First-principles data

| formula | system | functional | remark | result |
|---|---|---|---|---|
| methylated amorphous SiO2 with 2.8 Si-CH3/nm² and 1.4 OH/nm² (model of SiOCH) | reaction Si(NCO)4 → SiC4N4O4(CH3)* (in which the surface's Si-C bond parts, with what it took from the surface in brackets), 1.45 nm² cell | optB88-vdW//r2SCAN+rVV10 | r2SCAN+rVV10 missed its lab check on barriers; one patch of a glass that a learned potential made; the slab may have a lower form | ETS − EIS, with the adsorbed state as initial state (IS) 2.83 eV; transition-state energy referenced to the reactants at infinite separation 1.78 eV |
| Ru(0001) (clean surface) | tetrakis(dimethylamido)hafnium adsorbed on a full inhibitor layer of (diethylamino)trimethylsilane (bound by SiMe3(NEt2) → SiC7H18N* + ½ H2; 1.9 per nm²), less one molecule per cell,, 1.57 nm² cell | transition-state theory on r2SCAN+rVV10 | not checked against measurements; the inhibitors move aside, over an unknown barrier; with estimated vibrations | Arrhenius activation energy of molecular desorption at 250 °C 3.47 eV; log10 of the pre-exponential factor for molecular desorption in s⁻¹ at 250 °C 23.6; log10[k_des,mol (s⁻¹)] at 150 °C -17.7; log10[k_des,mol (s⁻¹)] at 250 °C -9.8; log10[k_des,mol (s⁻¹)] at 350 °C -4.5 |
| bare TiN(100) | reaction Ru(tmm)(CO)3 → Ru(tmm)(CO)2* + CO* (Ru(tmm)(CO)3 = tricarbonyl(trimethylenemethane)ruthenium) at a full inhibitor layer of 1,2-ethanedithiol (bound by ethanedithiol → C2H5S2* + ½ H2; 3.4 per nm²), less one molecule per cell,, 1.78 nm² cell, gas at 10 Pa | transition-state theory on optB88-vdW//r2SCAN+rVV10 | not checked against measurements; from a constrained structure, not a true saddle; its electronic state is in doubt; other bonds change too; the product can fall back, so it assumes a further step that takes 1 s; the reference layer relaxed to a lower form; the top may be a constrained point on the way into the layer; with estimated vibrations | lg(r_net / s⁻¹) per site, competing pathways excluded, T = 150 °C -15.1; lg(r_net / s⁻¹) per site, competing pathways excluded, T = 250 °C -14.8; lg(r_net / s⁻¹) per site, competing pathways excluded, T = 350 °C -14.6 |
| aminated m-HfO2(001) (3.8 μ-NH2 and 3.8 μ-OH per nm²) | reaction C4H9S* → C4H8 + S* + H* at a full inhibitor layer of butanethiol (bound by BuSH + NH2* → C4H9S* + NH3; 3.8 per nm²), 1.06 nm² cell | r2SCAN+rVV10 | this method missed its lab check on layers' densities and losses; other bonds change too; the slab has a lower form | heat of reaction at the DFT energy level (ΔE), to adsorbed products 1.75 eV; reaction energy with products at infinite separation 2.20 eV; byproduct desorption energy, E_des 0.45 eV |
| W(110) (clean surface) | reaction MoO2Cl2 → MoO2Cl* + Cl* at a full inhibitor layer of aniline (bound by aniline → C6H6N* + ½ H2; 2.7 per nm²), less one molecule per cell,, 1.48 nm² cell, gas at 10 Pa | transition-state theory on optB88-vdW//r2SCAN+rVV10 | not checked against measurements; the product can fall back, so it assumes a further step that takes 1 s; with estimated vibrations | lg(r_net / s⁻¹) per site, competing pathways excluded, T = 250 °C -3.1; lg(r_net / s⁻¹) per site, competing pathways excluded, T = 400 °C -2.4; lg(r_net / s⁻¹) per site, competing pathways excluded, T = 550 °C -1.9 |
| Cu(111) (clean surface) | reaction HfCp(OMe)3 → Hf(C5H5)(OMe)2* + OMe* (HfCp(OMe)3 = (cyclopentadienyl)trimethoxohafnium) at a full inhibitor layer of acetylacetone (enol) (bound by Hacac → C5H7O2* + ½ H2; 2.7 per nm²), 1.48 nm² cell, gas at 10 Pa | transition-state theory on rev-vdW-DF2//r2SCAN+rVV10 | not checked against measurements; a product has no bond to the surface, and might desorb; an unconfirmed saddle; the inhibitors move aside, over an unknown barrier; the product can fall back, so it assumes a further step that takes 1 s; with estimated vibrations | lg(r_net / s⁻¹) per site, competing pathways excluded, T = 150 °C -9.1; lg(r_net / s⁻¹) per site, competing pathways excluded, T = 250 °C -10.5; lg(r_net / s⁻¹) per site, competing pathways excluded, T = 350 °C -11.4 |